compound; space group; case; theory; remark; highest Γ-point phonon frequency [cm⁻¹]
BaY2O2; I4/mmm, #139; -; HSE06 hybrid DFT; without LO-TO splitting; 496
Li4CuNBrCl; Imm2, #44; +0.5% biaxial strain in the (010) plane; DFT (PBEsol); without LO-TO splitting; 764
MgCu2SiS4; I-42m; +2.25% biaxial strain in the (001) plane; r2SCAN+D3(BJ); without LO-TO splitting; 498
BaScNi2Si2; P4mm, #99; -; DFT (PBEsol); without LO-TO splitting; 344
TaN; P-62m; +1.6% biaxial strain in the (0001) plane, other dimensions held; DFT (PBEsol); without LO-TO splitting; 659
CdMgSSe; Cm, #8; -; HSE06 hybrid DFT; without LO-TO splitting; 320
Cs4TlCl5; I4, #79; -1.2% uniaxial strain along [100]; DFT (PBEsol); without LO-TO splitting; 128
LiCuS; P63/mmc, #194; -; DFT (PBEsol); without LO-TO splitting; 368
GaAl2PAs2; P3m1, #156; at 4 GPa; DFT (PBEsol); without LO-TO splitting; 445
In4NAs3; Amm2, #38; -; MACE-MPA-0 (machine-learned potential); without LO-TO splitting; 411
Ga4AlP4Sb; Imm2, #44; -; MACE-MPA-0 (machine-learned potential); without LO-TO splitting; 411
ScIn2N3; P-3m1, #164; -1% biaxial strain in the (0001) plane; DFT (PBEsol); without LO-TO splitting; 597
Cu7Si; Fm-3m, #225; -; vdW-DF-cx; without LO-TO splitting; 300
SnCdS2; R-3m, #166; -; MACE-MPA-0 (machine-learned potential); without LO-TO splitting; 232
CsNaMg2As2; P4mm, #99; -; r2SCAN+D4; without LO-TO splitting; 305
Ba2Zn2BiSbF2; P4mm; -; HSE06 hybrid DFT; without LO-TO splitting; 232